First-principles data

According to HSE06, F_O in a-InGaZnO$_4$ (cooling rate 270 K/ps) (O site, original bond lengths Ga–O 1.87 Å, Zn–O 2.03 and 2.05 Å, In–O 2.26 Å) (remark: a learned potential made the glass; not checked against measurements; one site in one model; includes a lasting rearrangement of the glass) has a reaction energy for filling the oxygen vacancy with ½F$_2$ (charge state 0 → +1, Fermi level at the CBM, negative if favorable) of -4.45 eV and a reaction energy for filling the oxygen vacancy with ½F$_2$ (charge state +2 → +1, Fermi level at the CBM, negative if favorable) of -3.96 eV.